La2Pd3CuAl4 [P-4m2], neutral antisite Cu on the Pd sublattice (5-fold site), cell size N_atoms = 30 / SOGGA / near-Fermi-level density of states (DOS, window half-width ≈ 0.4 eV) 0.719 states/eV per atom
Co4Se4Br3Cl [P1] / r2SCAN+rVV10 / volume 20.3 Å3/atom
Hf2Nb2CN2 [Imm2], (100) surface, 11.0 Å film / DFT-HSE06 (remark: doubtful: it includes the strain energy of another functional's geometry) / surface energy γ 1.74 J m⁻²
InGa3TeSe3 [Cm], two-dimensional structure, number of layers: 1 / HSE06+D3 / computed smallest direct gap 1.893 eV